- Pt2SnZrS2Se6 (space group Pm, no. 6), 2 + 2 superlattice: r2SCAN+D3(BJ) mean distance from Sn to its 6 nearest neighbours 2.639 Å, mean distance from Zr to its 6 nearest neighbours 2.662 Å
- Zr2TiSnS2Se6 (space group Cm), 1 + 1 superlattice: r2SCAN+D3(BJ) mean distance from Sn to its 6 nearest neighbours 2.664 Å, mean distance from Ti to its 6 nearest neighbours 2.542 Å